Calculated properties

formula & symmetry & functional & volume [Å³/atom] \\
\hline
GaAl₆Sb₇ & P6₃ & r2SCAN+rVV10 & 29.1 \\